Calculated properties

[r2SCAN+D3(BJ)-ATM] Ba4Si2Se3S5 [P1, #1]: electron effective mass = 0.59 m_0
[DFT (PBEsol)] PbHg2ZnTe4 [R3m, #160]: electron effective mass = 0.07 m_0
[DFT (PBEsol)] BeCdGe2P4 [I-4, #82]: electron effective mass = 0.25 m_0
[r2SCAN+D3(BJ)-ATM] AsSeBr [P2_1/m, #11] (remark: doubtful): electron effective mass = 0.51 m_0
[PBEsol+U] MgCd3STe3 [R3m]: electron effective mass = 0.09 m_0
[DFT (r2SCAN)] La3O4Br [P4/mmm]: electron effective mass = 0.53 m_0
[r2SCAN+D3(BJ)] Y4SeS3Cl4 [Fmm2, #42] (remark: doubtful): electron effective mass = 0.72 m_0
[DFT (r2SCAN)] NaBiSe2 [R3m, #160]: electron effective mass = 0.19 m_0
[r2SCAN+D3(BJ)-ATM] yttrium orthoaluminate (YAlO3) [Imma, #74]: electron effective mass = 0.77 m_0
[DFT (PBEsol)] Cs2RbKF4 [P2/m, #10]: electron effective mass = 0.44 m_0
[DFT (r2SCAN)] SrMg4S2O3 [Cm, #8]: electron effective mass = 0.34 m_0
[DFT (r2SCAN)] ScLiO2 [P6_3/mmc, #194]: electron effective mass = 0.60 m_0
[MVS] Hf2N2Se [Immm, #71] (remark: doubtful): electron effective mass = 0.45 m_0
[SCAN] Mg2Bi3As [C2, #5] (remark: doubtful: the gap is so narrow that the bands may be inverted): electron effective mass = 0.06 m_0
[PBEsol+D3(BJ)] Mg2HgZnTe4 [P3m1]: electron effective mass = 0.09 m_0
[r2SCAN+D3(BJ)] InGa3Se4I4 [P1, #1] (remark: doubtful): electron effective mass = 0.41 m_0
[r2SCAN+D3(BJ)+SOC] La2Sc3In2N7 [R3m, #160]: electron effective mass = 0.49 m_0
[DFT (PBEsol)] Al4N3P [Cm, #8] (remark: doubtful: the gap is so narrow that the bands may be inverted): electron effective mass = 0.26 m_0
[N12] Ba2CN2Cl2 [C2/m]: electron effective mass = 0.52 m_0
[DFT (PBEsol)] NaCdIrH6 [F-43m, #216]: electron effective mass = 0.55 m_0
[TASK] CsNa2SbO4 [I-42m, #121]: electron effective mass = 0.67 m_0
[SCAN] BaPb3F8 [Pm-3m, #221]: electron effective mass = 1.03 m_0
[TASK] Ag2InBSe4 [I-4, #82]: electron effective mass = 0.15 m_0
[optB88-vdW] Al2CF2 [P-3m1]: electron effective mass = 0.48 m_0